Calculations on the etch step (*O)3Si(CH3) + HF(g) + H2O(g) → (*O)3SiF + CH4(g) + H2O(g) (HF replacing CH3, with H2O as the proton's relay) on SiO2(101) surface in the α-cristobalite phase with a silanol number of 4.9 OH/nm² (single silanols) (1.63 nm² surface cell) with HSE06-D3(BJ)//r2SCAN+rVV10 with a CCSD(T) cluster correction (remark: not checked against measurements) yield an E_coads (both molecules before reaction, negative when bound) of -1.20 eV.